Computed values

HSE06@PBE predicts that WMoTe4 [P-3m1] (-2% [0001] uniaxial strain) has a computed Eg of 0.99 eV. PET-MAD-S 1.6 (machine-learned potential) predicts that AgZnGaAs2 [P2/m] (remark: without LO-TO splitting) has a highest Γ-point phonon frequency of 185 cm-1. SCAN predicts that Cd3SeTe2 [P3m1] (at 3 GPa) has a computed Eg of 0.73 eV. PBEsol gives NaMg [Pmmn] (remark: without LO-TO splitting) a highest Γ-point phonon frequency of 202 cm-1.